Within PBEsol, the (100) surface of CaZn2GaSi (space group I-4m2) (4.0 Å film) is found to have a surface energy of 0.9 J/m2.
Within PBEsol, a Mn_Ti center (next to 1 Rh and 12 Ti) in Ti5Rh (space group P4/mmm, No. 123) (on 1 of 20 sublattice sites) is found to have a density of states within about 0.4 eV of the Fermi level of 1.223 states/eV per atom.